DFT results

Ta2Ti (space group Fd-3m) by DFT-PBEsol => lowest optical phonon at the zone centre (negative if imaginary) 44.42 cm⁻¹
ZrSe2 (space group P-3m1), +2% uniaxial strain along [1-100] by MACE-MPA-0+D3(BJ) (machine-learned potential) => lowest optical phonon at the zone centre (negative if imaginary) 123.0 cm⁻¹